Simulation summary

## Ga2InY2 (space group P4/mbm), element: H
r²SCAN results
theoretical bandgap of the H-filled structure: 0.00 eV

## BaSi6ON8 (space group Imm2)
HSE results
theoretical minimum direct energy gap: 5.72 eV

## RuOF2 (space group C2/c)
r²SCAN results
theoretical minimum direct energy gap: 0.90 eV

## Cu2Tl2SiSe4 (space group C2)
r2SCAN+rVV10 results
formation energy from the elements: -0.4 eV per atom

## Rh2O3 (space group R-3c)
DD-r2SCANH with spin-orbit coupling results
theoretical bandgap energy: 1.7 eV
observed: optical gap = 1.22 eV (corundum, 298 K, indirect, reflectance)

## chalcopyrite MgSiN2 (space group I-42d)
r²SCAN results
net spin moment: 0.0 μB per atom

## AlLiSi (space group P63mc)
r²SCAN results
net spin moment: 0.0 μB per atom

## LiTaAs2 (space group I-42d)
r2SCAN+rVV10 results
calculated density: 5.63 g/cm^3
ΔE vs. competing phases: 482 meV/atom
cohesive energy per atom: 4.22 eV per atom

## MnTa2O6 (space group P42/mnm)
r²SCAN results
net spin moment: 0.0 μB per atom

## Eu2ScTaO6 (space group P21/c)
GGA-PBE results
maximum on-site magnetic moment: 6.58 Bohr magnetons
magnetisation μ0M: 0.00 T
energy of the lowest non-ferromagnetic order relative to the ferromagnetic state: -8 meV per magnetic atom

## MnRbF4 (space group P21/c)
a test of r2SCAN's magnetic order (no splitting calculated) results
HSE06 mean altermagnetic band splitting: 0.000 eV

## NiK4O4 (space group I-4)
r²SCAN results
maximum on-site magnetic moment: 1.98 Bohr magnetons
magnetisation μ0M: 0.00 T
energy of the lowest non-ferromagnetic order relative to the ferromagnetic state: -19 meV per magnetic atom

## AgTe2Br (space group C2)
HSE results
theoretical bandgap energy: 1.5 eV

## Zr3Hf3N (space group R3)
r²SCAN results
calculated density: 9.72 g/cm^3
ΔE vs. competing phases: 15 meV/atom
cohesive energy per atom: 6.45 eV per atom
total density of states (TDOS) at EF: 0.76 per eV per atom

## CuPt4K (space group P-6m2)
r²SCAN results
theoretical bandgap energy: 0.0 eV

## RhTeI (space group P3m1)
evGW0 results
theoretical bandgap energy: 1.3 eV